| crystal | system | functional | remark | energy change from the bare film (per pair of charges put on the faces, taking up HCl, negative if favorable) [eV] |
|---|---|---|---|---|
| a free-standing (001) film of 6 cation layers cut from polar orthorhombic (Pca21) Hf0.5Zr0.5O2 | polar axis c, Hf and Zr in alternate planes, with 1 × (Cl⁻ added on the positive face and H⁺ added on the negative face) per 26 Å² cell | r2SCAN on r2SCAN+rVV10 geometries | not checked against measurements; rough, as the bare film leaves this phase | -1.357 |